DFT results

formula & symmetry & case & theory & surface energy γ [J/m²] \\
\hline
BiLaSe$_{4}$(113) & P4/nmm & - & r2SCAN+D4 & 0.48 \\
Li2SrBr4 & C2/m & (201) surface & r2SCAN meta-GGA & 0.18 \\
Sn$_{4}$RuSr(001) & I4/mcm & - & r2SCAN meta-GGA & 0.63 \\
Ti$_{2}$Ni$_{5}$Mg$_{12}$O$_{21}$(102) & C2 & - & r2SCAN meta-GGA & 1.06 \\